Simulation summary

crystal	symmetry	system	functional	n(0) (IPA)	independent-particle birefringence Δn in the long-wavelength limit
CdGaAlS4	I-4, tetragonal	gap: G0W0, wavelength: 589, thickness: 500	r2SCAN with independent particles and G0W0's gap, at long wavelengths	2.17	0.011
calcite-type VBO3	R-3c	gap: own, wavelength: 589, thickness: 500	r2SCAN+U with independent particles and r2SCAN+U's gap, at long wavelengths	2.16	0.056